Calculated properties

Compound	Case	Method	Remark	Result
HfO2:Ti (Pca2₁, Ti on 18.8% of cation sites)	fully relaxed, one Hf26Ti6O64 SQS, uniform shift-across (SA) switching path through Pbcm, O passing through the cation planes	HSE06 on r2SCAN+rVV10 geometries	-	calculated E_gap (at the transition state) 4.5 eV
ZrO2 (Pca2₁)	(111) layer biaxially strained by -3%	r2SCAN+rVV10	not checked against measurements	calculated E_gap 4.5 eV